Computed values

Q: What does r2SCAN give for orthorhombic magnesium iridium boride Mg6Ir11B6 [#47]?
A: The nearest-neighbour Ir–B distance is 2.13 Å, the minimum Mg–Mg interatomic distance is 2.65 Å, the nearest-neighbour Mg–Ir distance is 2.66 Å and the nearest-neighbour Mg–B distance is 2.67 Å.

Task: estimate the r2SCAN+rVV10 result for Cs2TlScS4 [Fddd].
Answer: nearest-neighbour Sc–S distance 2.44 Å, nearest-neighbour Tl–S distance 2.54 Å and nearest-neighbour Cs–S distance 3.69 Å

Task: estimate the r2SCAN result for orthorhombic intermetallic Ba2MgRh2 [#71].
Answer: nearest-neighbour Mg–Rh distance 2.66 Å and nearest-neighbour Ba–Rh distance 3.22 Å

Q: What does r2SCAN+rVV10 give for monoclinic sodium lithium neptunium chloride Na2LiNpCl8 [#10]?
A: The nearest-neighbour Li–Cl distance is 2.29 Å, the nearest-neighbour Np–Cl distance is 2.51 Å and the nearest-neighbour Na–Cl distance is 2.63 Å.

Task: estimate the r2SCAN result for trigonal Zr4In2CO [#164].
Answer: nearest-neighbour Zr–C distance 2.29 Å, nearest-neighbour Zr–O distance 2.31 Å and nearest-neighbour Zr–In distance 3.10 Å

Q: What does r2SCAN give for hexagonal intermetallic BaCaPd4Sn2 [#187]?
A: The nearest-neighbour Pd–Sn distance is 2.71 Å, the nearest-neighbour Ca–Pd distance is 2.88 Å and the nearest-neighbour Ba–Pd distance is 3.33 Å.

Q: What does r2SCAN+rVV10 give for monoclinic C19H18N2O [#9]?
A: The nearest-neighbour H–N distance is 1.02 Å, the nearest-neighbour C–H distance is 1.08 Å, the nearest-neighbour C–O distance is 1.27 Å, the nearest-neighbour C–N distance is 1.31 Å and the minimum C–C interatomic distance is 1.36 Å.

Task: estimate the r2SCAN result for orthorhombic yttrium silver carbide Y3AgC [#62].
Answer: nearest-neighbour Y–C distance 2.41 Å and nearest-neighbour Y–Ag distance 3.03 Å

Q: What does r2SCAN give for rhombohedral intermetallic YTi2Co9 [#166]?
A: The minimum Co–Co interatomic distance is 2.34 Å, the nearest-neighbour Ti–Co distance is 2.75 Å and the nearest-neighbour Y–Co distance is 2.78 Å.

Task: estimate the r2SCAN+U result for triclinic lithium chromium vanadium oxide Li4Cr3V3O12 [#2].
Answer: nearest-neighbour V–O distance 1.88 Å, nearest-neighbour Cr–O distance 1.95 Å and nearest-neighbour Li–O distance 2.08 Å

Task: estimate the r2SCAN+rVV10 result for orthorhombic calcium vanadium antimonide CaVSb3 [#57].
Answer: nearest-neighbour V–Sb distance 2.75 Å, minimum Sb–Sb interatomic distance 2.95 Å and nearest-neighbour Ca–Sb distance 3.21 Å

Task: estimate the r2SCAN result for monoclinic Ag5SF2 [#8].
Answer: nearest-neighbour Ag–F distance 2.23 Å and nearest-neighbour Ag–S distance 2.38 Å

Task: estimate the r2SCAN result for orthorhombic francium zinc germanide Fr2ZnGe [#63].
Answer: nearest-neighbour Zn–Ge distance 2.40 Å and nearest-neighbour Fr–Zn distance 3.81 Å

Q: What does r2SCAN give for B-type Lu2Si2O7?
A: The nearest-neighbour Si–O distance is 1.60 Å and the nearest-neighbour Lu–O distance is 2.15 Å.

Task: estimate the r2SCAN+rVV10 result for C4H14N2O6S2Zn [C2/c].
Answer: nearest-neighbour N–H distance 1.04 Å, nearest-neighbour H–C distance 1.09 Å, nearest-neighbour O–S distance 1.52 Å and nearest-neighbour Zn–O distance 1.94 Å

Task: estimate the r2SCAN+rVV10 result for monoclinic Hg2OCl [#15].
Answer: nearest-neighbour Hg–O distance 2.01 Å and nearest-neighbour Hg–Cl distance 2.50 Å

Task: estimate the r2SCAN result for orthorhombic intermetallic Ni14PtZn [#38].
Answer: minimum Ni–Ni interatomic distance 2.44 Å, nearest-neighbour Ni–Pt distance 2.49 Å and nearest-neighbour Pt–Zn distance 2.50 Å

Task: estimate the r2SCAN result for Ba2SrV2O8 [R-3m].
Answer: nearest-neighbour V–O distance 1.68 Å, nearest-neighbour Ba–O distance 2.53 Å and nearest-neighbour Sr–O distance 2.66 Å

Q: What does r2SCAN give for orthorhombic intermetallic Ca8MgGa2 [#71]?
A: The nearest-neighbour Ca–Ga distance is 3.22 Å, the minimum Ca–Ca interatomic distance is 3.23 Å and the nearest-neighbour Ca–Mg distance is 3.44 Å.

Task: estimate the r2SCAN result for tetragonal intermetallic Mg5In2Ga [#139].
Answer: nearest-neighbour Mg–Ga distance 3.04 Å, minimum Mg–Mg interatomic distance 3.04 Å and nearest-neighbour Mg–In distance 3.14 Å

Task: estimate the r2SCAN result for monoclinic rubidium mercury palladium fluoride RbHgPdF6 [#5].
Answer: nearest-neighbour Pd–F distance 1.96 Å, nearest-neighbour Hg–F distance 2.22 Å and nearest-neighbour Rb–F distance 2.79 Å

Q: What does r2SCAN give for orthorhombic mercury zinc oxide HgZn2O3 [#43]?
A: The nearest-neighbour Zn–O distance is 1.95 Å and the nearest-neighbour Hg–O distance is 2.24 Å.

Q: What does r2SCAN give for Sc2PdGe [P21/m]?
A: The nearest-neighbour Pd–Ge distance is 2.69 Å, the nearest-neighbour Sc–Pd distance is 2.77 Å and the nearest-neighbour Sc–Ge distance is 2.78 Å.

Task: estimate the r2SCAN result for monoclinic zirconium vanadium sulfide Zr2VS4 [#12].
Answer: nearest-neighbour V–S distance 2.46 Å and nearest-neighbour Zr–S distance 2.55 Å

Q: What does r2SCAN+U give for triclinic sodium copper nickel chloride NaCu2NiCl6 [#2]?
A: The nearest-neighbour Cu–Cl distance is 2.34 Å, the nearest-neighbour Ni–Cl distance is 2.38 Å and the nearest-neighbour Na–Cl distance is 2.80 Å.

Q: What does r2SCAN+rVV10 give for monoclinic FrH4I3 [#12]?
A: The minimum H–H interatomic distance is 0.75 Å, the minimum I–I interatomic distance is 2.95 Å and the nearest-neighbour Fr–H distance is 3.42 Å.

Q: What does r2SCAN+U+rVV10 give for rhombohedral rubidium strontium copper chloride RbSr3Cu4Cl12 [#155]?
A: The nearest-neighbour Cu–Cl distance is 2.19 Å, the nearest-neighbour Sr–Cl distance is 2.85 Å and the nearest-neighbour Rb–Cl distance is 3.29 Å.

Task: estimate the r2SCAN+rVV10 result for trigonal sodium silver plutonium bromide NaAgPuBr6 [#163].
Answer: nearest-neighbour Pu–Br distance 2.76 Å, nearest-neighbour Ag–Br distance 2.84 Å and nearest-neighbour Na–Br distance 2.91 Å

Task: estimate the r2SCAN result for cubic intermetallic Tm6Cu16Al7 [#225].
Answer: nearest-neighbour Cu–Al distance 2.48 Å and nearest-neighbour Tm–Cu distance 2.90 Å

Q: What does r2SCAN give for tetragonal intermetallic CrRhPt2 [#139]?
A: The nearest-neighbour Cr–Rh distance is 2.71 Å and the minimum Pt–Pt interatomic distance is 2.71 Å.

Task: estimate the r2SCAN result for monoclinic CuSnTeO6 [#15].
Answer: nearest-neighbour Te–O distance 1.91 Å, nearest-neighbour Cu–O distance 1.99 Å and nearest-neighbour Sn–O distance 2.01 Å

Q: What does r2SCAN give for monoclinic MnSc2Se2S2 [#8]?
A: The nearest-neighbour Mn–S distance is 2.51 Å, the nearest-neighbour Sc–S distance is 2.53 Å and the nearest-neighbour Sc–Se distance is 2.63 Å.